We ran r2SCAN+SOC on the TlKS (100) surface in P21/m (16.7 Å thick layer) and found that its CBM depth below vacuum is 1.73 eV.
We ran rSCAN on a neutral Se-on-Sn antisite (next to 5 S and 1 Se) in a sheet of Sn3S4Se2 (27-atom cell) and found that its CBM depth below vacuum is 5.13 eV.
When a thin film exposing the (11-20) face of Ga4N3P (≈8-Å-thick layer, indices in the ordered crystal's lattice basis) is calculated with BEEF-vdW, the CBM depth below vacuum is 4.61 eV.
We ran LDA on the B1 AgCl (001) surface (8.2 Å thick layer) and found that its CBM depth below vacuum is 4.95 eV. Measurements on AgCl (Fm-3m) find an electron affinity of 3 eV.
We ran PBEsol+D3 on the SnHgS (010) surface in P21/m (11.9 Å thick layer) and found that its CBM depth below vacuum is 4.20 eV.
When the BiCuSrS3 (010) surface in P21/m (5.9 Å thick layer) is calculated with vdW-DF2, the CBM depth below vacuum is 4.06 eV.
When the (100) surface of Li2TlAsS4 in I-42m (6.6 Å film) is calculated with rev-vdW-DF2, the CBM depth below vacuum is 4.14 eV.
When a two-dimensional crystal of SbSeO in C2 (2L) is calculated with HLE17, the CBM depth below vacuum is 4.63 eV.
We ran GGA-PBEsol on the (010) surface of Sc2BiSbO8 in Cmmm (10.4 Å film) and found that its CBM depth below vacuum is 6.78 eV.
We ran LDA on the Sn2Pb2S3Se (110) surface in P4mm (8.8 Å thick layer) and found that its CBM depth below vacuum is 3.92 eV.
When the (001) surface of cubic Zr2C in Fd-3m (4.7 Å film) is calculated with LDA, the CBM depth below vacuum is 3.28 eV.
We ran r2SCAN+rVV10 on the AlIn2AsSb2 (100) surface in I-4m2 (6.6 Å thick layer) and found that its CBM depth below vacuum is 4.60 eV.
When the Ge5Si (010) surface in P21/m (film thickness: 6.0 Å, termination: H) is calculated with HISS, the CBM depth below vacuum is 2.81 eV.
We ran HSE06 on the (100) surface of GaAl4P2As3 in I-4m2 (7.9 Å film) and found that its CBM depth below vacuum is 4.05 eV.
When the Al2Si2O7 (010) surface in C2/m (12.2 Å thick layer) is calculated with LDA, the CBM depth below vacuum is 3.15 eV.
When a two-dimensional crystal of Pt2VSSe5 in Cm (1-layer slab) is calculated with LDA (remark: doubtful), the CBM depth below vacuum is 4.96 eV.